DFT results

According to r²SCAN with spin–orbit coupling + Boltzmann transport, Ni2LuSi2 [I4/mmm] (remark: the same calculation in r2SCAN missed its lab check) has a phonon-limited resistivity at 673 K (along a) of 46.5 μΩ cm, a phonon-limited resistivity at 673 K (along c) of 26.1 μΩ cm and a phonon-limited resistivity at 673 K (averaged over directions) of 36.8 μΩ cm.
At the r²SCAN + Boltzmann transport level, LiIr [P-6m2] (remark: this method missed its lab check) shows a phonon-limited resistivity at 673 K (along a) of 15.4 μΩ cm, a phonon-limited resistivity at 673 K (along c) of 3890 μΩ cm and a phonon-limited resistivity at 673 K (averaged over directions) of 23.0 μΩ cm.
At the r²SCAN + Boltzmann transport level, MgAlSi [Pnma] (remark: this method missed its lab check) shows a phonon-limited resistivity at 673 K (along a) of 86.7 μΩ cm, a phonon-limited resistivity at 673 K (along b) of 20.2 μΩ cm, a phonon-limited resistivity at 673 K (along c) of 26.2 μΩ cm and a phonon-limited resistivity at 673 K (averaged over directions) of 30.3 μΩ cm.
According to RPBE + Boltzmann transport, Nb2B3 [Cmcm] (remark: the same calculation in r2SCAN missed its lab check) has a phonon-limited resistivity at 673 K (along a) of 33.9 μΩ cm, a phonon-limited resistivity at 673 K (along b) of 46.3 μΩ cm, a phonon-limited resistivity at 673 K (along c) of 25.1 μΩ cm and a phonon-limited resistivity at 673 K (averaged over directions) of 33.0 μΩ cm.
According to RPBE + Boltzmann transport, RuSb [Pnma] (remark: the same calculation in r2SCAN missed its lab check; the mean free path is too short for Boltzmann transport to be reliable) has a phonon-limited resistivity at 673 K (along a) of 246 μΩ cm, a phonon-limited resistivity at 673 K (along b) of 83.4 μΩ cm, a phonon-limited resistivity at 673 K (along c) of 172 μΩ cm and a phonon-limited resistivity at 673 K (averaged over directions) of 137 μΩ cm.
According to r²SCAN with spin–orbit coupling + Boltzmann transport, bct indium has a phonon-limited resistivity at 673 K (along a) of 23.7 μΩ cm, a phonon-limited resistivity at 673 K (along c) of 25.5 μΩ cm and a phonon-limited resistivity at 673 K (averaged over directions) of 24.2 μΩ cm.
At the r²SCAN + Boltzmann transport level, β1-ZnNi (remark: this method missed its lab check) shows a phonon-limited resistivity at 673 K (along a) of 11.6 μΩ cm, a phonon-limited resistivity at 673 K (along c) of 5.90 μΩ cm and a phonon-limited resistivity at 673 K (averaged over directions) of 8.79 μΩ cm.
According to r²SCAN with spin–orbit coupling + Boltzmann transport, CrB-type ZrAl [Cmcm] (remark: the same calculation in r2SCAN missed its lab check) has a phonon-limited resistivity at 673 K (along a) of 40.9 μΩ cm, a phonon-limited resistivity at 673 K (along b) of 109 μΩ cm, a phonon-limited resistivity at 673 K (along c) of 95.2 μΩ cm and a phonon-limited resistivity at 673 K (averaged over directions) of 68.0 μΩ cm.
According to PBEsol + Boltzmann transport, tetragonal diplatinum silicide (remark: the same calculation in r2SCAN missed its lab check) has a phonon-limited resistivity at 673 K (along a) of 11.2 μΩ cm, a phonon-limited resistivity at 673 K (along c) of 8.00 μΩ cm and a phonon-limited resistivity at 673 K (averaged over directions) of 9.86 μΩ cm.
According to r²SCAN + Boltzmann transport, Mg2Cu3Si [P63/mmc] (remark: this method missed its lab check) has a phonon-limited resistivity at 673 K (along a) of 25.0 μΩ cm, a phonon-limited resistivity at 673 K (along c) of 11.0 μΩ cm and a phonon-limited resistivity at 673 K (averaged over directions) of 17.6 μΩ cm.
At the r²SCAN + Boltzmann transport level, AgCa [Cmcm] (remark: this method missed its lab check) shows a phonon-limited resistivity at 673 K (along a) of 31.6 μΩ cm, a phonon-limited resistivity at 673 K (along b) of 29.2 μΩ cm, a phonon-limited resistivity at 673 K (along c) of 15.6 μΩ cm and a phonon-limited resistivity at 673 K (averaged over directions) of 23.1 μΩ cm.
According to r²SCAN with spin–orbit coupling + Boltzmann transport, TiPt8 [I4/mmm] (remark: the same calculation in r2SCAN missed its lab check) has a phonon-limited resistivity at 673 K (along a) of 43.3 μΩ cm, a phonon-limited resistivity at 673 K (along c) of 36.0 μΩ cm and a phonon-limited resistivity at 673 K (averaged over directions) of 40.6 μΩ cm.